DFT results

With r2SCAN meta-GGA, we obtain for a free-standing (100) slab, 1.24 nm thick, of CoSi2 [No. 225] (9 atomic layers thick, Si-terminated top and bottom, top side covered with 7.1 ordered H adatoms per nm², current in the [011] direction at 300 K) (remark: not checked against measurements) a width-normalised Sharvin conductance GSh/W of 13.1 G₀/nm, a G_ballistic/A of 0.819 ×10¹⁵ S/m², a (G_bal/A)/(G_bal/A)_bulk of 1.03, an electrical conductivity normalized to the bulk value for the same constant relaxation time of 0.869 and a fraction of the adsorbate-free film's ballistic conductance along the same lattice direction of 0.983.
Calculations on a free-standing (111) slab, 1.11 nm thick, of Ir [No. 225] (5 atomic layers thick, top surface covered by an ordered fluorine overlayer at 7.8 atoms nm⁻², T = 300 K, current ∥ [1-21]) with RPBE on rescaled r2SCAN geometries (remark: not checked against measurements) yield a ballistic conductance per width G/W at -0.2 eV relative to the Fermi level of 21.4 G₀/nm, a ballistic conductance per width G/W at -0.1 eV relative to the Fermi level of 22.7 G₀/nm, a ballistic conductance per width G/W at +0.1 eV relative to the Fermi level of 19.9 G₀/nm and a ballistic conductance per width G/W at +0.2 eV relative to the Fermi level of 20.7 G₀/nm.
Calculations on a free-standing (110) slab, 1.9 nm thick, of RuAl [No. 221] (9 atomic layers thick, top surface covered by an ordered hydrogen overlayer at 7.9 atoms nm⁻², T = 300 K, current ∥ [001]) with PBEsol on rescaled r2SCAN geometries (remark: not checked against measurements; a slightly lower magnetic state may exist) yield a width-normalised Sharvin conductance GSh/W of 27.9 G₀/nm, a G_ballistic/A of 1.14 ×10¹⁵ S/m², a (G_bal/A)/(G_bal/A)_bulk of 0.892 and an electrical conductivity normalized to the bulk value for the same constant relaxation time of 0.696.
Calculations on a free-standing (111) slab, 0.46 nm thick, of Mo [No. 229] (5 atomic layers thick, [1-21] transport direction, T = 300 K) with PBEsol + non-self-consistent spin-orbit coupling on rescaled r2SCAN geometries (remark: not checked against measurements; very sensitive to the Fermi level) yield a width-normalised Sharvin conductance GSh/W of 1.71 G₀/nm, a G_ballistic/A of 0.293 ×10¹⁵ S/m², a (G_bal/A)/(G_bal/A)_bulk of 0.231 and an electrical conductivity normalized to the bulk value for the same constant relaxation time of 0.0848.